Computed values

Crystal, Space group, System, Theory, Result
Cs6Cl5, C2/m, -, r2SCAN+rVV10, 5p orbital population per Cs atom (occupied states) 6.0; DOS-weighted average of E − E_VBM over occupied Cs 5p states -10.58 eV; 3p orbital population per Cl atom (occupied states) 5.8; DOS-weighted average of E − E_VBM over occupied Cl 3p states -4.98 eV
LiAuF4 (lithium tetrafluoroaurate), C2/c, 197Au Mössbauer spectroscopy, DFT (r2SCAN), ΔE_Q(Au) -2.38 mm/s; EFG V_zz (Au) -22.3 ×10²¹ V/m²; asymmetry parameter of the electric field gradient at Au 0.22
FeAu2InO6, C2/c, 197Au Mössbauer spectroscopy, DFT (r2SCAN), ΔE_Q(Au) 1.17 mm/s; EFG V_zz (Au) 10.6 ×10²¹ V/m²; asymmetry parameter of the electric field gradient at Au 0.52
Mg3MnPd4, P4/mmm, -, r2SCAN with spin–orbit coupling, m_orb(Mn) for M ∥ a 0.011 μB; orbital magnetic moment of manganese with spins along the b axis 0.011 μB